Calculated properties

At the r²SCAN level, Rh2TaGe in Cmcm shows a 4p orbital population per Ge atom (occupied states) of 2.9 and a mean energy of the filled germanium 4p states measured from the Fermi level of -4.60 eV.